At the DFT (r2SCAN) level, Nb6RuPd (Pm-3) shows a ⟨q$_{Bader}$⟩(Nb) of 0.57 e, a ⟨q$_{Bader}$⟩(Ru) of -1.79 e and a ⟨q$_{Bader}$⟩(Pd) of -1.64 e.
According to DFT (r2SCAN), intermetallic Mn$_3$Co (Immm) has a Mn 3d contribution to N(E$_F$) in states per eV per Mn atom of 0.37 and a Co 3d contribution to N(E$_F$) in states per eV per Co atom of 0.19.
At the DFT (r2SCAN) level, tetragonal Rb$_2$KScF$_6$ shows a dE_g/dP of 136 meV/GPa, a computed band-gap deformation potential dE_g/d ln V of -5.18 eV, a computed direct band gap deformation potential ∂E$_g$,dir/∂ln V of -5.70 eV and an incompressibility K of 38.1 GPa.
At the DFT (r2SCAN) level, 119Sn Mössbauer spectroscopy of Sc$_2$SnS (scandium tin sulfide) (R$\bar{3}$m) shows a δ$_{IS}$ (Sn, rel. to CaSnO$_3$ or SnO$_2$) of 2.08 mm/s, a Mössbauer quadrupole splitting of tin of 2.43 mm/s, an electric field gradient (EFG) V$_{zz}$ at tin nuclei of -29.4 ×10²¹ V/m² and an EFG asymmetry parameter η at the Sn site of 0.00.